HfGe2(021) (Cmcm)/ZrGe2(021) (Cmcm)
functional: r2SCAN+rVV10
work of separation: 2.75 J/m²
shortest distance across: 2.57 Å
contact potential: 0.00386 eV

MgB2(0001) (P6/mmm)/Ru(0001) (P63/mmc)
functional: r2SCAN+rVV10
work of separation: 5.54 J/m²
shortest distance across: 2.06 Å
contact potential: 0.645 eV

Au(111) (Fm-3m)/HfO2(001) (P42/nmc)
functional: r2SCAN+rVV10
remark: this method failed a lab check: work of separation
work of separation: 0.679 J/m²

P-3m1 CaZn2P2(10-11) on Pm-3m SrTiO3(100)
functional: r2SCAN+rVV10
work of separation: 1.19 J/m²
shortest distance across: 2.35 Å
interface dipole: 0.223 eV

C2/m Hf2Te(001) on I4/mmm HfH2(101)
functional: r2SCAN+rVV10
work of separation: 1.33 J/m²
shortest distance across: 2.08 Å
contact potential: -0.350 eV

P63/mmc Nd(0001) on Fm-3m NbN(100)
functional: r2SCAN+rVV10
work of separation: 2.34 J/m²
shortest distance across: 2.45 Å
contact potential: 0.244 eV

Fm-3m PbS(110) on Pnma GdGaO3(100)
functional: r2SCAN+rVV10
work of separation: 0.749 J/m²
shortest distance across: 2.42 Å
interface dipole: -0.0544 eV

Fm-3m Pt(100) on C2/c Li3TaO4(001)
functional: r2SCAN+rVV10
remark: this method failed a lab check: work of separation
work of separation: 1.19 J/m²